DFT results

When the HfAuIn(11$\bar{2}$0) surface (P$\bar{6}$m2) (11.7 Å film) is calculated with PBEsol, the work function Φ is 4.47 eV.

When the point defect Bi$_\text{Te}^{0}$ (6-fold site) in BiTeO$_4$ (Cc) (24-atom cell) is calculated with HSE06, the calculated widest band gap in the vicinity of the Fermi level is 2.139 eV and the calculated HOMO-LUMO gap is 0.000 eV.

When HfPt$_2$S$_2$Se$_4$ (C2/m) is calculated with MS-PBEl, the calculated min. direct gap is 1.333 eV.

We ran LDA on a sheet of H3OBr (R3m) (3 layers) (remark: doubtful) and found that its ionisation energy is 7.74 eV.

When the point defect Sb$_\text{Se}$ in ordered Mg$_{0.5}$Cd$_{0.5}$Se (P$\bar{4}$m2) (1 in 16) is calculated with r2SCAN, the cell length a is 4.332 Å, the cell parameter along the c axis is 5.957 Å, the mean distance between the dopant and its 4 nearest neighbours is 2.785 Å and the change in average atomic volume is 1.536 %.

When the point defect v$_\text{V}^{0}$ in MgVCo$_2$ (P4/mmm) (32-atom cell) is calculated with r²SCAN+rVV10 (remark: doubtful), the DOS near E$_F$ (about ±0.4 eV) is 0.682 states/eV per atom, the spin polarisation in the vicinity of the Fermi level is -1.80 %, the net spin magnetic moment per cell is 7.607 Bohr magnetons and the maximum spin magnetic moment on a single atom is 0.996 Bohr magnetons.

When the point defect Ag$_\text{Hg}$ (site 2 of 3) in ordered Hg$_{0.6}$Zn$_{0.4}$Se (Cm) (1 in 9) is calculated with PBEsol (remark: doubtful), the net spin magnetic moment per cell is 0.448 Bohr magnetons and the maximum spin magnetic moment on a single atom is 0.045 Bohr magnetons.

We ran PBEsol on the (010) surface of Ni3AgSn2Bi (Cm) (4.2 Å film) and found that its specific surface energy is 1.00 J/m^2.

When the (001) surface of Mg5In6Ga (Immm) (20.2 Å film) is calculated with HSE06 (remark: doubtful: it includes the strain energy of another functional's geometry), the specific surface energy is 0.61 J/m^2.

When the point defect As$_\text{Se}$ in BiSeO (I4/mmm) (1 in 10) is calculated with HSE06, the calculated widest band gap in the vicinity of the Fermi level is 0.484 eV, the calculated HOMO-LUMO gap is 0.000 eV, the net spin magnetic moment per cell is 1 Bohr magnetons and the maximum spin magnetic moment on a single atom is 0.207 Bohr magnetons.

When the SrMn$_2$F$_6$(010) surface (C2/m) (6.1 Å film) is calculated with r²SCAN+rVV10 (remark: not the ground state), the net magnetization is 1.11 Bohr magnetons per atom.

When Pb$_6$S$_5$Se (Pmmm) is calculated with r2SCAN, the cell length a is 4.247 Å, the lattice parameter b is 6.013 Å and the cell parameter along the c axis is 12.75 Å.

We ran r2SCAN on the point defect Te$_\text{i}^{0}$ in Sc$_4$P$_3$Te (P6$_3$/mmc) (48-atom cell) and found that its DOS near E$_F$ (about ±0.4 eV) is 0.293 states/eV per atom.

When NbMo8 (I4/mmm) is calculated with HSE06, the DOS near E$_F$ (about ±0.2 eV) is 0.405 states/eV per atom.

When the Ni$_3$Si$_4$(11$\bar{2}$0) surface (R$\bar{3}$m) (9.0 Å film) is calculated with SevenNet-l3i5 (machine-learned potential), the specific surface energy is 1.44 J/m^2.

We ran PBEsol on the BaIr$_2$GaSn(100) surface (P4/nmm) (4.4 Å film) (remark: doubtful) and found that its DOS near E$_F$ (about ±0.2 eV) is 0.458 states/eV per atom.